Calculated properties

SiC2N4 (Pn-3m) was studied in G0W0+BSE (remark: doubtful: the step to a band edge, which was taken from another method's bands, may not hold here), where its spectral position of the lowest-energy bright exciton equals 4.972 eV.